Computed values

Crystal	Symmetry	System	Method	E_vac − E_F [eV]
Nb5Te4	I4/m	(210) surface	r2SCAN	4.08